{"formula": "Sr2Pt3Zn5", "sg": "Ibam", "xc": "r²SCAN", "volume [Å³/atom]": 19.5}